{"formula": "Nb1 Ni3 Si4", "sg": "#146", "xc": "r2SCAN", "crystal density [g cm⁻³]": 6.284, "mean distance to the closest neighbouring atom [angstrom]": 2.365, "unit-cell parameter a [angstrom]": 6.425, "cell length c [angstrom]": 8.456, "⟨d_NN⟩ (Ni site, 13-fold coordination) [angstrom]": 2.653}